First-principles data

| compound | space group | case | method | remark | result |
|---|---|---|---|---|---|
| trigonal Al2NP | P3m1 | (11-20) surface plane, film 7.0 angstroms in thickness | BLYP | - | E_surf 0.3 J/m2 |
| GeBi2S2Te2 | - | P substituting for S (6-fold site) in a sheet, 1 in 8 | LDA | doubtful: it includes the strain energy of another functional's geometry | energy of substitution 1.5 eV |
| ScGaAl2O6 | R3 | - | MACE-MPA-0 (machine-learned potential) | - | elastic constant C44 90.37 GPa; ν_H 0.288; polycrystalline longitudinal sound velocity 8.597 km s⁻¹; aggregate shear-wave velocity V_S 4.687 km s⁻¹; elastic Debye temperature θ_D 727.4 K |
| TiCo2Mn | Fm-3m | - | LAK | doubtful | mean density of states in a window of roughly ±0.4 eV centred on E_F 0.319 states/eV per atom; DOS spin polarization near E_F 77.88 %; highest spin moment of any atom 3.300 μ_B |
| monoclinic In4P2AsSb | Cm | (010) surface plane, film 4.4 angstroms in thickness | PBE | - | E_surf 0.4 J/m2 |
| CsCl-type LiAg | - | (110) surface plane, film 8.8 angstroms in thickness | PBE | doubtful | mean density of states in a window of roughly ±0.2 eV centred on E_F 0.321 states/eV per atom |
| tetragonal TiTaCo6 intermetallic | P4/mmm | - | PBEsol | - | a-axis lattice constant 3.559 Å; c-axis length 7.096 Å; ρ_calc 10.76 g/cc; mean nearest-neighbour distance 2.498 Å; mean interatomic distance between tantalum and its 12 nearest neighbouring atoms 2.529 Å |
| SnSi3 | P-6m2 | neutral Si vacancy (next to 1 Si and 3 Sn), 32-atom cell | r2SCAN | - | mean outward NN displacement Δr around the defect -0.268 Å; maximum change in position of a host atom 0.404 Å |
| monoclinic cesium gold copper oxide (Cs2AuCuO2) | C2/m | (010) surface plane, film 8.7 angstroms in thickness | PBEsol+U | - | ionization energy 2.5 eV |
| monoclinic Li4Cd2SiGeO8 | Pm | neutral Cd vacancy (VCd) (site 1 of 2), 32-atom supercell, elemental reference states | MACE-MPA-0+D3(BJ) (machine-learned potential) | - | formation energy E_f 5.2 eV |
| rhombohedral PtNiCuAl3 intermetallic | R3m | - | r2SCAN+SOC | - | mean density of states in a window of roughly ±0.4 eV centred on E_F 0.482 states/eV per atom |
| ScZrGa2Ge2 | Amm2 | (010) surface, 5.8 Å film | r2SCAN | - | calculated electronic band gap 0.0 eV |
| rhombohedral InSbTe3 | R3m | ultrathin sheet, number of layers: 2 | PBE+D3(BJ) | doubtful | mean density of states in a window of roughly ±0.2 eV centred on E_F 0.118 states/eV per atom |
| HfNbCN | P-6m2 | neutral Hf vacancy, 32-atom cell | PBEsol | - | mean outward NN displacement Δr around the defect 0.053 Å; maximum change in position of a host atom 0.070 Å |
| rhombohedral magnesium oxide (MgO) | R-3m | Cl on the O site (ClO), doped at 1 in 16, biaxially strained by -2.4% in the (111) plane | PBE | - | energy of substitution 8.5 eV |
| orthorhombic chromium oxide (CrO3) | Ama2 | neutral O vacancy (VO) (site 3 of 3), supercell size: 32 atoms | r2SCAN+rVV10 | - | total magnetic moment per cell 2 μ_B |